Cs4AcO4 [C2/m] was studied in r²SCAN+rVV10, where its cesium 5p occupation number per atom equals 5.9, its band center ε_5p − E$_{VBM}$ of occupied Cs states equals -8.31 eV, its actinium 6d occupation number per atom equals 1.3, its band center ε_6d − E$_{VBM}$ of occupied Ac states equals -1.52 eV, its actinium 5f occupation number per atom equals 0.5 and its band center ε_5f − E$_{VBM}$ of occupied Ac states equals -1.56 eV.